Calculated properties

At the r2SCAN+D3(BJ) level, MoVS<sub>2</sub>Se<sub>2</sub> in P3m1, no. 156 (at 1 GPa) shows a net moment of 0.2 μB per atom.

At the DD-r2SCANH level, H3SBr in R3m (-1.5% uniaxial strain along [1-100]) shows a calculated band gap of 6.8 eV.